Computed values

[DFT-PBEsol] orthorhombic BaCaZnBi2 (Cmc21), (100) surface, 7.1 Å slab: E_vac − E_CBM = 3.31 eV
[DFT-HSE06] monoclinic Ga2V2O7 (C2/m), (110) surface, 4.9 Å slab (remark: doubtful: the cells may be in different spin or electronic states, so their differences needn't come from the stated change): E_vac − E_CBM = 4.08 eV
[DFT (LDA)] rhombohedral scandium(III) iodide (R-3), 2D form, 1 layer thick: E_vac − E_CBM = 4.35 eV
[DFT (LDA)] monoclinic Ga2Ge2O7 (P21/c), (010) surface, 9.7 Å slab: E_vac − E_CBM = 6.17 eV
[DFT-HSE06] orthorhombic Bi4S3Se3 (Pmc21), (010) surface, 11.5 Å slab: E_vac − E_CBM = 3.94 eV
[DFT-HSE06] trigonal In4NP3 (P3m1), (11-20) surface, 6.0 Å slab: E_vac − E_CBM = 4.11 eV
[rev-vdW-DF2] rhombohedral HfZr3S8 (R-3m), 2D form, 1 layer thick: E_vac − E_CBM = 5.46 eV
[r2SCAN+D3(BJ)] rhombohedral scandium(III) bromide (R-3), 2D form, 3-layer: E_vac − E_CBM = 4.17 eV
[r2SCAN+rVV10+SOC] orthorhombic InGaAsSb (P2221), (110) surface, 4.3 Å slab: E_vac − E_CBM = 3.75 eV
[vdW-DF2] Hf3PtS8, neutral S vacancy (site 1 of 4) in a sheet, 36-atom cell: E_vac − E_CBM = 5.74 eV
[optB88-vdW] monoclinic Ge5Si (P21/m), (001) surface, film thickness: 9.7 Å, termination: H: E_vac − E_CBM = 3.61 eV
[DFT-PBEsol] orthorhombic barium chromate(VI) (Cmcm), (001) surface, 11.9 Å slab: E_vac − E_CBM = 4.46 eV
[N12] cubic Rb2NaRhF6 (Fm-3m), (110) surface, 6.0 Å slab: E_vac − E_CBM = 2.97 eV
[DFT-PBEsol] KNaGe2As2, (11-20)-oriented slab, about 8 Å thick, with lithium in place of the outermost sodium (remark: doubtful: the cells may differ in a second way, such as a distortion that only some of them made, so their differences needn't come from the stated change): E_vac − E_CBM = 2.35 eV
[DFT-HSE06] In2TeS, Se substituting for S in a sheet, 1-in-9 replacement (remark: doubtful): E_vac − E_CBM = 4.48 eV
[DFT (LDA)] monoclinic Pt2SSe3 (P21/m), 2D form, 2-layer: E_vac − E_CBM = 4.92 eV
[DFT-r2SCAN] In2AlN3 (I-4m2), (100) surface, 6.7 Å film: E_vac − E_CBM = 4.44 eV
[DFT-HSE06] trigonal KLi2AcBi2 (P-3m1), (11-20) surface, 7.3 Å slab: E_vac − E_CBM = 2.78 eV
[MGGAC] Pt3TeS2Se3, 2D form (remark: doubtful): E_vac − E_CBM = 4.35 eV
[BEEF-vdW] monoclinic Pb5SnTe6 (C2/m), (010) surface, 20.4 Å slab: E_vac − E_CBM = 4.21 eV
[BEEF-vdW] tetragonal Cd4HgTe5 (I-4m2), (100) surface, 9.2 Å slab: E_vac − E_CBM = 4.27 eV
[DFT-HSE06] orthorhombic SnGeO4 (Pmmm), (001) surface, 9.8 Å slab: E_vac − E_CBM = 5.21 eV
[DFT-r2SCAN] trigonal CaAg2S2 (P-3m1), (11-20) surface, 6.2 Å slab: E_vac − E_CBM = 3.43 eV
[DFT-r2SCAN] LaCoN3 (P-1), (100) surface, 16.2 Å film: E_vac − E_CBM = 2.27 eV